First-principles data

We ran r2SCAN+rVV10 on a neutral phosphorus-on-germanium antisite defect in PbGeP2O8 (C2/c) (48-atom cell) and found that its total spin magnetic moment of the cell is 1 μ_B and its maximum local spin moment is 0.293 μ_B.
When Fr2Se3 (Cc) is calculated with hybrid DFT (HSE06), the theoretical width of the largest electronic gap close to E_F is 1.709 eV and the theoretical HOMO-LUMO gap is 1.709 eV.
We ran r2SCAN+SOC on a gallium dopant on a germanium site (site 2 of 3) in La2PdAu3Ge4 (P-4m2) (1 in 16) (remark: doubtful: it includes the strain energy of another functional's geometry) and found that its substitution energy E_sub is -0.52 eV.
When BiAsS3 (010) (Pnma) (7.5 Å film) is calculated with vdW-DF3-opt2 (remark: doubtful: it includes the strain energy of another functional's geometry), the E_surf is 0.46 J m-2.
We ran DFT (PBEsol) on RbCoCl3 (rubidium cobalt trichloride) (P63/mmc) and found that its unit-cell edge length a is 6.921 angstrom and its length of lattice vector c is 5.749 angstrom. Experiment gives it a = 6.999, c = 5.996 Å (hexagonal, CsNiCl3 type, single crystal, single-crystal X-ray diffraction).
We ran DFT (PBEsol) on MgHf2C (11-20) (R-3m) (8.1 Å film) and found that its mean density of states in a window of roughly ±0.2 eV centred on E_F is 0.800 states/eV per atom.
We ran WC on BaLa2O2 (I4/mmm) (remark: doubtful: it relaxed to a cell whose proportions differ from the given one's by over 8%) and found that its formation energy per atom is -2.25 eV atom⁻¹.
We ran r2SCAN+rVV10 on Hf6HgBi2 (P-62m) and found that its formation energy per atom is -0.16 eV atom⁻¹.
We ran BEEF-vdW on a scandium dopant on a silver site in AgInSe2 (silver indium diselenide) (R-3m) (25% Sc) and found that its mean density of states in a window of roughly ±0.4 eV centred on E_F is 0.250 states/eV per atom.
We ran DFT (r2SCAN) on a neutral selenium monovacancy (next to 3 Al) in a sheet of InAlSe3 (45-atom cell) (remark: doubtful) and found that its VBM depth below vacuum is 6.54 eV.
When ZnCuS2 (P-4m2) is calculated with DFT-LDA (remark: doubtful: the cell and its end members may not have kept one structure), the ΔH_mix relative to ZnS (F-43m) and CuS (F-43m) is 47.72 meV atom⁻¹.
When CaBi2F8 (101) (I4/mmm) (10.0 Å film) is calculated with hybrid DFT (HSE06), the theoretical band-gap energy is 5.76 eV.
We ran DFT (r2SCAN) on a titanium dopant on a molybdenum site in V3Mo (Fm-3m) (1 in 8) and found that its unit-cell edge length a is 6.046 angstrom, its average distance from the dopant site to its 8 nearest neighbors is 2.647 angstrom and its change in cell volume per atom is 0.321 %.
When ZrMo2SiC4 (11-20) (P3m1) (8.5 Å film) is calculated with HISS+SOC, the mean density of states in a window of roughly ±0.2 eV centred on E_F is 0.193 states/eV per atom.
When a thin (101)-oriented layer of CrAl4 (about 12 Å thick ({215} on the underlying tetragonal axes)) is calculated with rMS-RPBEl, the mean density of states in a window of roughly ±0.2 eV centred on E_F is 0.456 states/eV per atom, the spin polarization near E_F is -18.81 % and the maximum local spin moment is 2.773 μ_B.
We ran DFT (PBEsol) on a neutral Sn-on-Pd antisite (site 2 of 3) in Pd5CuSn2 (Pbam) (32-atom cell, from the pure elements) and found that its E_f is 1.31 eV.